Calculated properties

| crystal | case | functional | remark | result |
|---|---|---|---|---|
| the aqueous cleavage of the Si-Si bond of Si(OH)3-SiH3 (a cluster model of silicon) by F⁻ | 1 further explicit water, etchant at 1 mol/L, associative path | ωB97M-V/C-PCM//B3LYP-D4 | this method missed its lab check; the change with temperature is unreliable; with so few waters the separated reactants lie too high, so the etchant seems too reactive | log10 of the Eyring rate per bond in s⁻¹ (80 °C, 1 mol/L of etchant) 9.9 |
| complexation equilibrium [Zn(H2O)6]²⁺ + C6H4NO2⁻ ⇌ [Zn(C6H4NO2)(H2O)4]⁺ + 2 H2O in water | ligand, in any protonation state: picolinate | PBE0-D3(BJ)/SMD//B3LYP-D4 with no outer waters | the same calculation in ωB97M-V/SMD missed its lab check; the method's mean absolute error on like measurements is 8.8 log units | log10 of the binding constant at 25 °C 12.3 |